Calculated properties

| formula | symmetry | functional | rms displacement u_rms of O along [100] at T = 298 K [angstrom] | rms displacement u_rms of O along [010] at T = 298 K [angstrom] | O c-axis RMS displacement at 298 K [angstrom] |
|---|---|---|---|---|---|
| ordered Ga₀.₅Al₁.₅O₃ | P1̄, #2 | r2SCAN | 0.066 | 0.063 | 0.066 |